Computed values

Compound, Symmetry, Theory, Mean Bader atomic volume of europium [Å3], Mean Bader atomic volume of boron [Å3], Mean Bader atomic volume of hydrogen [Å3]
EuB2H6, C2/m, DFT-r2SCAN, 19.1, 5.4, 7.8